Relaxed structures from a DFT study of the gas-phase reaction MoOCl4 + SiF(OH)(OSiH3)2 → Mo(OSiF(OSiH3)2)(OH)Cl4; second reactant: a molecular model of a silanol beside a fluoride, surface modeled: silica

They can include metastable forms and fragments. Learned potentials proposed many of the starting structures.

A free molecule (4 Cl, 1 F, 7 H, 1 Mo, 4 O and 3 Si atoms, singlet), relaxed in ωB97X-D3(BJ):
20
pbc="F F F"
Mo -1.613 -1.654 -0.418
Cl -0.954 -2.824 1.434
Cl -3.726 -2.336 -0.059
Cl -2.343 -0.429 -2.21
Cl 0.674 -1.043 -0.888
O -1.113 -3.02 -1.517
H -0.259 -3.148 -1.955
O -1.549 -0.137 0.546
Si -0.647 1.199 0.984
F -1.65 2.026 1.879
O 0.584 0.746 1.884
Si 2.039 -0.019 2.037
H 2.935 0.375 0.925
H 2.616 0.431 3.326
H 1.84 -1.485 2.057
O -0.296 2.054 -0.311
Si 0.661 2.253 -1.642
H 2.05 1.847 -1.327
H 0.626 3.698 -1.972
H 0.125 1.464 -2.772
